Simulation summary

An ordered monolayer of the thiol C4H10S (R-SH → RS* + H*, R = butyl, H* on a surface anion) on unfunctionalized GaN(10-10) was studied in rev-vdW-DF2 (remark: this kind of calculation missed its lab check), where its most stable coverage by energy per molecule (among 2.43, 3.04 and 4.06) equals 3.04 molecules/nm². An ordered monolayer of the amine C8H19N (R-NH2 → RNH2*, R = octyl) on (111) face of bare nickel was studied in r2SCAN+rVV10 on rev-vdW-DF2 geometries (remark: this kind of calculation missed its lab check; at one density or more, not every molecule is bonded to the surface), where its most stable coverage by energy per molecule (among 3.85, 4.81 and 5.5) equals 3.85 molecules/nm². An ordered monolayer of the alkene C10H20 (Ge-H* + R-CH=CH2 → Ge-CH2CH2R*, R = octyl) on Ge(111):H (1 H per topmost Ge) was studied in rev-vdW-DF2 (remark: this kind of calculation missed its lab check), where its packing density with the lower energy per molecule (3.61 vs. 4.81) equals 4.81 molecules/nm². An ordered monolayer of the alkyne C12H5F17 (R-C≡CH → RCC* + ½ H2, R = 1H,1H,2H,2H-perfluorodecyl) on (0001) face of bare ruthenium was studied in BEEF-vdW on rev-vdW-DF2 geometries (remark: this kind of calculation missed its lab check), where its most stable coverage by energy per molecule (among 2.27, 2.65 and 3.17) equals 3.17 molecules/nm².